Calculated properties

crystal	symmetry	system	functional	remark	volume [Å³ per atom]
Ga2SiSe	I-42d	-	HISS	-	22.9
CaMgRh2O2	Fmmm	-	SevenNet-l3i5 (machine-learned potential)	doubtful: it relaxed to a cell whose proportions differ from the given one's by over 8%	15.2
Mo2Si3C5	R3m	-	r2SCAN	-	11.3
ZrPtSn	F-43m	-1.5% uniaxial strain along [001]	HSE06	-	21.3